First-principles data

(597)-oriented NiSi<sub>2</sub> surface, fluorite structure, unreconstructed, terrace ending in a whole Si-Ni-Si layer, vicinal to (111), third lowest-energy edge termination in PBEsol at midway chemical potentials, whose least coordinated atom is Ni with 4 neighbours, with 1 fewer Si atom per period than the crystal and its terraces would have by DFT (PBEsol) (remark: not checked against measurements) → workfunction 4.6 eV
Rh (Fm-3m), cleavage fracture on a (111) plane decorated with Cu_Rh substitutional defects, 4.0 Cu per nm² or 1 per 4 primitive cells of the plane, neutral cell, cut between atomic planes 2.19 Å apart, with Cu on the relaxed surface after cleaving by DFT (r2SCAN) (remark: r2SCAN probably overstates the clean faces' magnetism) → workfunction (of the face with Cu) 5.0 eV
Co (Fm-3m), (301) surface, unreconstructed, vicinal to (100) by DFT (PBEsol) (remark: not checked against measurements) → workfunction 4.5 eV; vs measured: Co (fcc, Fm-3m): work function = 5 eV
CdSe (F-43m), (111) surface, 21.2 Å slab, relaxed in the 1×1 cell, cut between atomic planes 2.65 Å apart, with Cd outermost on one side and Se on the other by DFT (r2SCAN) (remark: may depend on the slab's thickness) → workfunction (on the side cut with Cd outermost) 2.6 eV, workfunction (on the side cut with Se outermost) 6.9 eV